According to PET-OMat-S+D3(BJ) (machine-learned potential), a substitutional Zn impurity at the Ga site in β-silver gallium oxide (1 in 8) has a substitution energy of 2.25 eV. According to r²SCAN+rVV10, Au on a lattice site in ruthenium metal (Ru) (1 in 36) has a substitution energy of 1.19 eV. At the SevenNet-l3i5+D3(BJ) (machine-learned potential) level, Zn substituting for Fe (site 1 of 2) in FeCl3 [P1] (1 in 8) (remark: doubtful: it relaxed to a cell whose proportions differ from the given one's by over 8%) shows a substitution energy of -0.11 eV. At the PET-MAD-S 1.6 (machine-learned potential) level, a substitutional In impurity at the Ga site in NiGa4Al [I4/mcm] (1 in 16) shows a substitution energy of 0.46 eV. At the r2SCAN level, a substitutional In impurity at the Y site in LaYSeS [R3m] (1 in 7) shows a substitution energy of 3.30 eV. According to HSE06, a substitutional Ga impurity at the Si site in SiBi3S6 [Cmc2_1] (1 in 4) has a substitution energy of -0.88 eV. According to r²SCAN+D3(BJ)-ATM, a substitutional N impurity at the O site (next to 2 Cd, 1 Ga and 1 In) in CdInGaO4 [Cm] (1 in 16) has a substitution energy of 4.59 eV. According to PBEsol, a substitutional Fe impurity at the In site (site 5 of 6) in In8P5As3 [Cm] (1 in 16) has a substitution energy of 1.64 eV.